First-principles data

the reaction Mo(N(CH3)2)(NH2)* → Mo(N(CH3)2)(NH)* + H* on Mo/N-terminated β-Mo2N(001) was studied in rev-vdW-DF2, where its N-H separation at the saddle point for the dissociating bond equals 1.44 Å, its absolute value of the transition-state imaginary frequency, frozen slab equals 1344 cm⁻¹, its total net Bader charge of the adsorbed species in the TS geometry equals -0.60 e and its ZPVE correction to the forward barrier height equals -0.20 eV.
the splitting of adsorbed Ta(NH<sub>2</sub>)Cl<sub>5</sub> into adsorbed Ta(NH)Cl<sub>5</sub> and one hydrogen adatom on the nitrogen-terminated (10-11) plane of epsilon-phase TaN was studied in rev-vdW-DF2, where its N-H separation at the saddle point for the dissociating bond equals 1.26 Å, its absolute value of the transition-state imaginary frequency, frozen slab equals 1195 cm⁻¹, its total net Bader charge of the adsorbed species in the TS geometry equals -0.97 e and its ZPVE correction to the forward barrier height equals -0.14 eV.